Simulation summary

We ran GGA-PBEsol on FeCrH (Pmma) (remark: without LO-TO splitting) and found that its highest-frequency Γ mode without LO–TO splitting is 1378 cm^-1.
We ran PET-OMat-S (machine-learned potential) on TaMoV2GeSi (Pm) (remark: without LO-TO splitting) and found that its highest-frequency Γ mode without LO–TO splitting is 427 cm^-1.
When Ru₂GdGeSi (I4mm) is calculated with SevenNet-0 (machine-learned potential) (remark: without LO-TO splitting), the highest-frequency Γ mode without LO–TO splitting is 341 cm^-1.
We ran r2SCAN meta-GGA on Fe₂BaSi (P6₃/mmc) (remark: doubtful; without LO-TO splitting) and found that its highest-frequency Γ mode without LO–TO splitting is 378 cm^-1.
When As4Te2S (R-3m) is calculated with PET-OMat-S+D3(BJ) (machine-learned potential) (remark: doubtful: it relaxed to a cell whose proportions differ from the given one's by over 8%; without LO-TO splitting), the highest-frequency Γ mode without LO–TO splitting is 242 cm^-1.
We ran MACE-MPA-0+D3(BJ) (machine-learned potential) on Cd₄Hg₂S₃Se₃ (P3m1) (remark: without LO-TO splitting) and found that its highest-frequency Γ mode without LO–TO splitting is 279 cm^-1.
We ran GGA-PBEsol on SnCo₂Ti (P4/mmm) ((001) in-plane biaxial strain of -0.5%) (remark: without LO-TO splitting) and found that its highest-frequency Γ mode without LO–TO splitting is 271 cm^-1.
When HgCa₂O₃ (P3̄m1) is calculated with r2SCAN meta-GGA (remark: without LO-TO splitting), the highest-frequency Γ mode without LO–TO splitting is 475 cm^-1.